Calculated properties

Calculations on MnNiZn6 (P4/mmm) with rev-vdW-DF2 yield a N(E) within ~0.4 eV of EF of 0.405 states/eV per atom, a spin polarisation in the vicinity of the Fermi level of -10.16 % and a maximum site-projected spin moment of 2.785 Bohr magnetons. Calculations on a neutral vacancy on the Zr sublattice in Hf3Zr3TaN8 (R-3m, No. 166) (periodic cell with 30 atoms) with vdW-DF3-opt1 yield a N(E) within ~0.4 eV of EF of 0.206 states/eV per atom. Calculations on Nb3Cu2Al4 (C2/m, No. 12) with PBEsol yield a N(E) within ~0.4 eV of EF of 0.606 states/eV per atom. Calculations on Ge substituting for Al (4-fold site) in CaAgAl6 (P4/mmm, No. 123) (1 out of 24) with HSE06 yield a N(E) within ~0.4 eV of EF of 0.221 states/eV per atom. Calculations on a neutral Ga-on-Rh antisite (4-fold site) in Ca2Rh3NiGa4 (P-4m2, No. 115) (periodic cell with 30 atoms) with r2SCAN yield a N(E) within ~0.4 eV of EF of 0.452 states/eV per atom. Calculations on Y substituting for Eu in EuMg2Sb2 (P-3m1, No. 164) (1 out of 6) with HSE06 yield a N(E) within ~0.4 eV of EF of 0.137 states/eV per atom, a spin polarisation in the vicinity of the Fermi level of 21.53 %, a total magnetic moment per cell of 35.36 Bohr magnetons and a maximum site-projected spin moment of 6.956 Bohr magnetons. With PBEsol, we obtain for a neutral Al vacancy in MgHfAl2 (P4/mmm) (32-atom cell) a N(E) within ~0.4 eV of EF of 0.348 states/eV per atom. Calculations on Sn substituting for Si (site 2 of 3) in Y2RuIr3Si4 (P-4m2, No. 115) (1 out of 16) with PBEsol yield a N(E) within ~0.4 eV of EF of 0.497 states/eV per atom. Calculations on Ta substituting for Zr (site 1 of 2) in MgZr6Sn (P-6m2) (1 in 18) with HSE06 yield a N(E) within ~0.4 eV of EF of 0.502 states/eV per atom. Calculations on a neutral C-on-S antisite in Hf4C3S (P6_3/mmc, No. 194) (periodic cell with 48 atoms) with r²SCAN+SOC yield a N(E) within ~0.4 eV of EF of 0.181 states/eV per atom. With PBEsol, we obtain for Au substituting for Ir (site 3 of 3) in Ca2Ir5B4 (Fmmm, No. 69) (1 out of 15) a N(E) within ~0.4 eV of EF of 0.190 states/eV per atom. With r2SCAN, we obtain for Fe substituting for Pt in cubic Laves phase EuPt2 (1 out of 16) (remark: doubtful) a N(E) within ~0.4 eV of EF of 2.494 states/eV per atom. Calculations on a neutral Sn-on-In antisite (site 1 of 2) in Ba5In2Sn (Fmmm, No. 69) (periodic cell with 32 atoms) with PBEsol yield a N(E) within ~0.4 eV of EF of 1.018 states/eV per atom. Calculations on a neutral vacancy on the Ca sublattice in CaCoGa4 (P2_1/m, No. 11) (periodic cell with 24 atoms) with r²SCAN+rVV10 yield a N(E) within ~0.4 eV of EF of 0.550 states/eV per atom. Calculations on a neutral vacancy on the Ca sublattice in Ca2CoIn8 (P4/mmm, No. 123) (periodic cell with 33 atoms) with BEEF-vdW yield a N(E) within ~0.4 eV of EF of 0.510 states/eV per atom. Calculations on CeCo2B2C (I4/mmm) with r2SCAN (remark: doubtful) yield a N(E) within ~0.4 eV of EF of 0.681 states/eV per atom.